| compound | space group | functional | ⟨q_Bader⟩(C) [e] | ⟨q_Bader⟩(H) [e] | ⟨q_Bader⟩(O) [e] | ⟨q_Bader⟩(N) [e] | ⟨q_Bader⟩(Cl) [e] |
|---|---|---|---|---|---|---|---|
| C6H16Cl2N2O3 | P21, monoclinic | r2SCAN+rVV10 | 0.47 | 0.29 | -1.21 | -1.14 | -0.75 |